Calculated properties

When positive charge carriers (holes) in BaSrPdO3 (C2/m) is calculated with HSE06 with spin–orbit coupling, the maximum power factor divided by relaxation time at room temperature is 23 ×10¹⁰ W/(m K² s), the maximum power factor divided by relaxation time at 600 K is 40 ×10¹⁰ W/(m K² s) and the maximum power factor divided by relaxation time at 900 K is 50 ×10¹⁰ W/(m K² s).

When negative charge carriers (e⁻) in BaCaGaF7 (P2/c) is calculated with r2SCAN with spin–orbit coupling, the maximum power factor divided by relaxation time at room temperature is 3.2 ×10¹⁰ W/(m K² s), the maximum power factor divided by relaxation time at 600 K is 8.5 ×10¹⁰ W/(m K² s) and the maximum power factor divided by relaxation time at 900 K is 15 ×10¹⁰ W/(m K² s).

We ran r2SCAN with spin–orbit coupling on negative charge carriers (e⁻) in Ba2Ca2Bi2Se (I4/mmm) (remark: The undoped crystal's own electrons and holes change the coefficient by 10 μV/K or more up to 10¹⁸ per cm³ at 600 K and up to 10¹⁹ at 900 K, and the second set's often at heavier doping and lower temperature too. Those values hang on the gap, and on giving electrons and holes the same relaxation time. r2SCAN usually makes a gap too narrow. HSE06 gives these bands a gap of 0.45 eV) and found that its highest power factor normalised by the relaxation time at 600 K with a Seebeck coefficient of magnitude no less than 100 microvolts per K is 7.2 ×10¹⁰ W/(m K² s).

When positive charge carriers (holes) in CsHoS2 (R-3m) is calculated with r2SCAN with spin–orbit coupling, the maximum power factor divided by relaxation time at room temperature is 9.0 ×10¹⁰ W/(m K² s).

We ran HSE06 with spin–orbit coupling on negative charge carriers (e⁻) in scrutinyite (lead(IV) oxide) and found that its highest power factor normalised by the relaxation time at 900 K with a Seebeck coefficient of magnitude no less than 100 microvolts per K is 6.0 ×10¹⁰ W/(m K² s).

When holes in Ag4HgGe2S7 (Cc) is calculated with HSE06 with spin–orbit coupling, the maximum power factor divided by relaxation time at 900 K is 11 ×10¹⁰ W/(m K² s).

We ran HSE06 with spin–orbit coupling on positive charge carriers (holes) in CaSn2O5 (Cmcm) and found that its maximum power factor divided by relaxation time at 600 K is 25 ×10¹⁰ W/(m K² s) and its maximum power factor divided by relaxation time at 900 K is 28 ×10¹⁰ W/(m K² s).

We ran r2SCAN with spin–orbit coupling on negative charge carriers (e⁻) in ordered W0.25Mo0.75Se2 (P-6m2) (remark: The undoped crystal's own electrons and holes change the coefficient by 10 μV/K or more up to 10¹⁸ per cm³ at 900 K, and the second set's often at heavier doping and lower temperature too. Those values hang on the gap, and on giving electrons and holes the same relaxation time. r2SCAN usually makes a gap too narrow) and found that its maximum power factor divided by relaxation time at room temperature is 19 ×10¹⁰ W/(m K² s), its maximum power factor divided by relaxation time at 600 K is 49 ×10¹⁰ W/(m K² s) and its maximum power factor divided by relaxation time at 900 K is 70 ×10¹⁰ W/(m K² s).

When negative charge carriers (e⁻) in VRuAs (F-43m) is calculated with HSE06 with spin–orbit coupling, the maximum power factor divided by relaxation time at 900 K is 140 ×10¹⁰ W/(m K² s).

We ran r2SCAN with spin–orbit coupling on negative charge carriers (e⁻) in 6-manganese tetraphosphide (remark: The undoped crystal's own electrons and holes change the coefficient by 10 μV/K or more up to 10¹⁸ per cm³ at 600 K and up to 10²⁰ at 900 K, and the second set's often at heavier doping and lower temperature too. Those values, of which some even have their sign reversed, hang on the gap, and on giving electrons and holes the same relaxation time. r2SCAN usually makes a gap too narrow) and found that its maximum power factor divided by relaxation time at room temperature is 9.7 ×10¹⁰ W/(m K² s) and its maximum power factor divided by relaxation time at 600 K is 16 ×10¹⁰ W/(m K² s).

When positive charge carriers (holes) in PbC12N4H10Cl2 (P-1) is calculated with HSE06 with spin–orbit coupling, the maximum power factor divided by relaxation time at 900 K is 9.7 ×10¹⁰ W/(m K² s).